formula	symmetry	system	theory	result	measured
Ni4MgSi	P-6m2	P = 10 GPa	GGA-PBEsol	a-axis length 3.920 Å; c lattice constant 4.828 Å; calculated density 7.422 g/cm³; mean NN distance 2.294 Å; average distance from the Si site to its 11 nearest neighbors 2.448 Å	-
Na3OI	Pm-3m	-	HSE06@PBE	computed minimum vertical band gap 3.482 eV	-
33R-carborundum	-	-1.6% [0001] uniaxial strain	GGA-PBEsol	directionally averaged hole effective mass (harmonic mean) 0.520 m₀; E_strained − E_unstrained 4.486 meV per atom; uniaxial stress σ (positive in tension) -8.755 GPa	unstrained SiC (phase not stated): hole mass = 1 m_e (mean value)
Pb3C2Ge	P3m1	-	PW91	computed bandgap energy 0.00 eV	-